When orthorhombic O5 Rb1 Sc3 in Pnma is calculated with r2SCAN, the electron mass (along b) is 0.95 m_e, the electron mass (along a) is 20 m_e and the electron mass (along c) is 31 m_e. We ran r2SCAN on hexagonal Al1 Hf1 Pd1 in P-62c and found that its theoretical band gap is 0.00 eV. We ran r2SCAN+rVV10 on tetragonal Bi3 La1 in I4/mmm and found that its nearest neighbours (Bi–Bi) is 3.33 Å and its nearest neighbours (La–Bi) is 3.33 Å. We ran r2SCAN on LiNbO3-type LiOsO3 and found that its quadrupole coupling size (O) is 5.29 MHz and its highest NQR line (O) is 1.57 MHz.